DFT results

Calculations on P at the O position in monoclinic HfO2 (4-coordinate O site, mean O–Hf bond length 2.20 Å, spin-only moments 0 μB (charge +3) and 1 μB (charge +2), charge +2 in a higher-lying local minimum) with HISS (remark: it has rearranged away from the named sites; one charge is never the lowest (negative U); such barriers missed their lab check, and real ones can be far lower) yield a Marcus barrier for conduction-band electron capture by the +3 charge state of 0.01 eV.